formula; system; functional; remark; result
Ga dangling bond with three N back-bonds plus an added H atom near the interface between Si3N4 and GaN(1-100); in the GaN, 0.6 Å away from interface 1; HSE06; "one site in one model; a metastable level; a lower structure may be missing; the carrier is trapped on other atoms nearby; this method missed its lab check"; ε(+1/0) − E_VBM, GaN 1.11 eV
O vacancy with added NH near the interface of Al2O3 on GaN(0001); a-Al2O3/GaN(0001) Ga-face, interface 1, 0.8 Å into the a-Al2O3; r2SCAN; "one site in one model; one charge is only metastable; the glass itself may hold the carrier; the same calculation in HSE06 missed its lab check"; ε(+1/0) − E_VBM, GaN -0.68 eV
N_O near the SiO2/GaN polar-face interfaces; amorphous SiO2 on GaN(0001) (Ga face), interface no. 1, 1.3 Å from the interface into the SiO2, nearest neighbours 1 Ga + 1 Si; HSE06; "one site in one model; a metastable level; includes a wider rearrangement of the stack; this method missed its lab check"; "ε(+2/+1) − E_VBM, GaN 0.83 eV; CTL (+2/+1) depth below the GaN CBM 2.38 eV; E_t − E_v (+2/+1), a-SiO2 1.87 eV; energy from the +2/+1 transition level up to the amorphous SiO2 CBM 5.60 eV"